Calculated properties

PBEsol (partly with r2SCAN force constants) + T-matrix and Boltzmann transport gives cobalt replacing aluminum in zinc blende aluminum antimonide (300 K, defect conc. 1E20/cm3, q = -1, 3 unpaired e⁻, relaxation-time approx., excl. free-carrier scattering) (remark: the same calculation in r2SCAN missed its lab check on dopants that give free carriers; the defect's scattering is probably a little low; leaves out scattering by the defect's spin or reorientation) a frequency at which the cumulative κL reaches 50% of its total of 1.2 THz and a Λph at 50% cumulative κph of 460 nm.

r2SCAN + T-matrix and Boltzmann transport gives N on Sb's site in zinc-blende GaSb (space group F-43m) (neutral, 1e20 defects/cm³, 300 K, relaxation-time approximation) (remark: this method missed its lab check) a frequency at which the cumulative κL reaches 50% of its total of 1.0 THz and a Λph at 50% cumulative κph of 570 nm.

PBEsol (partly with r2SCAN force constants) + T-matrix and Boltzmann transport predicts that substitutional tungsten in diamond (carbon) (charge state +2, off-center W, free-carrier scattering neglected, defect concentration 1×10²⁰ cm⁻³, 300 K, RTA) (remark: the same calculation in r2SCAN missed its lab check on dopants that give free carriers; from a small supercell, whose images affect the defect strongly) has a frequency at which the cumulative κL reaches 50% of its total of 12 THz and a Λph at 50% cumulative κph of 93 nm.

r2SCAN + T-matrix and Boltzmann transport gives an interstitial tantalum atom in wurtzite gallium(III) nitride (BTE-RTA, T = 300 K, q = +3, n_def = 1e20 cm⁻³, carrier-phonon scattering not included) (remark: this method missed its lab check on dopants that give free carriers; the defect's scattering is probably a little low) a frequency at which the cumulative κL reaches 50% of its total of 2.3 THz and a Λph at 50% cumulative κph of 130 nm.

PBEsol (partly with r2SCAN force constants) + T-matrix and Boltzmann transport predicts that Br on C's site in 3C-SiC (space group F-43m) (charge +1, no free-carrier scattering, 1e20 defects/cm³, 300 K, relaxation-time approximation) (remark: the same calculation in r2SCAN missed its lab check on dopants that give free carriers; the defect's scattering is probably a little low; may not be converged in the phonon mesh; from a small supercell, whose images affect the defect strongly) has a frequency at which the cumulative κL reaches 50% of its total of 2.1 THz and a Λph at 50% cumulative κph of 1500 nm.

r2SCAN + T-matrix and Boltzmann transport predicts that barium replacing gallium in β-gallium(III) oxide (space group C2/m, monoclinic) (Ga_tet site, net charge -1, defect conc. 1E20/cm³, temperature 300 K, relaxation-time approx., excluding free-carrier scattering) (remark: this method missed its lab check on dopants that give free carriers; the defect's scattering is probably a little low) has a frequency at which the cumulative κL reaches 50% of its total of 2.3 THz and a Λph at 50% cumulative κph of 34 nm.

PBEsol (partly with r2SCAN force constants) + T-matrix and Boltzmann transport predicts that an interstitial boron atom in diamond cubic silicon (BTE-RTA, T = 300 K, q = -1, n_def = 1e20 cm⁻³, carrier-phonon scattering not included) (remark: the same calculation in r2SCAN missed its lab check on dopants that give free carriers; rough, as its electronic state depends on the k-points; sensitive to a small gap between the defect's levels) has a frequency at which the cumulative κL reaches 50% of its total of 1.3 THz and a Λph at 50% cumulative κph of 1300 nm.

r2SCAN + T-matrix and Boltzmann transport predicts that an interstitial molybdenum atom in zinc blende boron phosphide (space group F-43m, cubic) (BTE-RTA at 300 K, neutral defect density of 1e20 cm^-3) (remark: this method missed its lab check; may not be converged in the phonon mesh; rough, as an atom is too loosely held to be harmonic) has a frequency at which the cumulative κL reaches 50% of its total of 6.4 THz and a Λph at 50% cumulative κph of 37 nm.

r2SCAN + T-matrix and Boltzmann transport predicts that an interstitial tungsten atom in c-boron nitride (BTE-RTA at 300 K, neutral defect density of 1e20 cm^-3) (remark: this method missed its lab check) has a frequency at which the cumulative κL reaches 50% of its total of 11 THz and a Λph at 50% cumulative κph of 34 nm.

PBEsol (partly with r2SCAN force constants) + T-matrix and Boltzmann transport predicts that substitutional tantalum in diamond-cubic germanium (space group Fd-3m, cubic) (q = +1, Ta relaxed off-site to a vacancy–interstitial-like geometry, no electron–phonon scattering, defect density 1e20 cm⁻³, T = 300 K, relaxation time approximation) (remark: the same calculation in r2SCAN missed its lab check on dopants that give free carriers; from a small supercell, whose images affect the defect strongly; the host's gap nearly or wholly closes in this functional; the force constants are rough; sensitive to a small gap between the defect's levels) has a frequency at which the cumulative κL reaches 50% of its total of 0.60 THz and a Λph at 50% cumulative κph of 1300 nm.

r2SCAN + T-matrix and Boltzmann transport gives bromine replacing oxygen in indium gallium zinc oxide (space group R3m, rhombohedral) (ordered cell, site: O (nearest neighbors 1 Ga, 3 Zn), charge state: +1, defect conc.: 1e20 cm^-3, temperature: 300 K, relaxation-time approx., carrier scattering excluded) (remark: this method missed its lab check on dopants that give free carriers; the defect's scattering is probably a little low; the real, disordered material conducts heat much less well) a frequency at which the cumulative κL reaches 50% of its total of 1.3 THz and a Λph at 50% cumulative κph of 220 nm.

HSE06 (partly with r2SCAN force constants) + T-matrix and Boltzmann transport predicts that an interstitial carbon atom in bixbyite indium(III) oxide (BTE-RTA, T = 300 K, q = +4, n_def = 1e20 cm⁻³, carrier-phonon scattering not included) (remark: the same calculation in r2SCAN missed its lab check on dopants that give free carriers; the defect's scattering is probably a little low) has a frequency at which the cumulative κL reaches 50% of its total of 1.2 THz and a Λph at 50% cumulative κph of 160 nm.

PBEsol (partly with r2SCAN force constants) + T-matrix and Boltzmann transport gives nitrogen replacing tellurium in zinc telluride (space group F-43m, cubic) (BTE-RTA, T = 300 K, q = -1, n_def = 1e20 cm⁻³, carrier-phonon scattering not included) (remark: the same calculation in r2SCAN missed its lab check on dopants that give free carriers; the defect's scattering is probably a little low) a frequency at which the cumulative κL reaches 50% of its total of 0.88 THz and a Λph at 50% cumulative κph of 470 nm.

HSE06 (partly with r2SCAN force constants) + T-matrix and Boltzmann transport gives the N vacancy in wurtzite indium(III) nitride (space group P63mc, hexagonal) (BTE-RTA, T = 300 K, q = +1, n_def = 1e20 cm⁻³, carrier-phonon scattering not included) (remark: the same calculation in r2SCAN missed its lab check on dopants that give free carriers; the defect's scattering is probably a little low; a lower structure may have been missed; this charge state may not be the stable one) a frequency at which the cumulative κL reaches 50% of its total of 1.4 THz and a Λph at 50% cumulative κph of 230 nm.

r2SCAN + T-matrix and Boltzmann transport predicts that an interstitial lithium atom in cassiterite (stannic oxide) (BTE-RTA, T = 300 K, q = +1, n_def = 1e20 cm⁻³, carrier-phonon scattering not included) (remark: this method missed its lab check on dopants that give free carriers; the defect's scattering is probably a little low) has a frequency at which the cumulative κL reaches 50% of its total of 2.9 THz and a Λph at 50% cumulative κph of 77 nm.

r2SCAN + T-matrix and Boltzmann transport gives Sr on Zn's site in wurtzite ZnO (space group P63mc) (neutral, 1e20 defects/cm³, 300 K, relaxation-time approximation) (remark: this method missed its lab check) a frequency at which the cumulative κL reaches 50% of its total of 2.6 THz and a Λph at 50% cumulative κph of 45 nm.